Simulation summary

r2SCAN+rVV10 run on methyl-functionalized amorphous SiO₂ (model of SiOCH) with 2.8 Si-CH₃/nm² and 1.4 OH/nm², dicarbonyl(cyclopentadienyl)(ethyl)ruthenium adsorbed on a full inhibitor layer of acetic acid (bound by AcOH + OH* → C2H3O2* + H2O; 0.7 per nm²), lateral cell area: 1.45 nm² (remark: one patch of a glass that a learned potential made; the slab may have a lower form) finished: shortest adsorbate–surface H–O distance (H of the adsorbate, O of the surface) = 2.35 angstrom, Δz of the precursor's Ru from the undisturbed layer's top heavy atom, positive above it = 1.6 angstrom, adsorbate net charge from Bader analysis = 0.00 e
rev-vdW-DF2 run on methanol adsorbed on clean Ru(0001), molecular adsorption, coverage 0.99 nm⁻² finished: shortest O(adsorbate)-Ru(surface) bond length = 2.25 angstrom
RPBE + defect scattering theory run on CoSi₂ (cobalt disilicide) in Fm3̄m, Cuᵢ defect (remark: not checked against measurements) finished: residual resistivity increase per at.% of defects, dilute limit = 7.51 μΩ cm per at.%
PBE0-D3(BJ)/SMD//B3LYP-D4 with no outer waters run on aqueous complex formation ([Ni(H₂O)₆]^2+ + C₆H₅O^- = [Ni(C₆H₅O)(H₂O)₅]^+ + H₂O), ligand, in any protonation state: phenolate (remark: the same calculation in ωB97M-V/SMD missed its lab check; the method's mean absolute error on like measurements is 8.8 log units) finished: log10 of the association constant at 25 °C = 8.1